Simulation summary

near-interfacial V_O in an amorphous Al2O3/InGa3Zn2O8 bilayer, both layers amorphous (4.9 Å deep in a-InGa3Zn2O8, measured from interface 1) was studied in r2SCAN (remark: one site in one model; one charge is only metastable; the glass itself may hold the carrier; a lower structure may be missing; the same calculation in HSE06 missed its lab check), where its transition level above valence band of amorphous InGa3Zn2O8 (+2/+1) equals 1.76 eV and its transition level above valence band of amorphous InGa3Zn2O8 (+2/0) equals 1.79 eV.